{"compound": "low-density non-crystalline InGaZnO₄ (mass density 4.75 g/cm³)", "system": "O atom (neighbours Ga at 1.82 Å (which has 3 O), Zn at 1.94 Å (4 O), In at 2.07 Å (5 O); 2.84 Å from the defect) at an O vacancy (charge 0; the missing O was bonded to 2 In and 1 Ga; nearest metals In at 1.7 Å, Ga at 1.7 Å, In at 1.8 Å, Zn at 3.4 Å and In at 3.8 Å)", "method": "HSE06 ΔSCF on r2SCAN geometries", "remark": "not checked against measurements; a learned potential made the glass", "ΔBE(O 1s) relative to the O mean in the defect-free film [eV]": 0.04}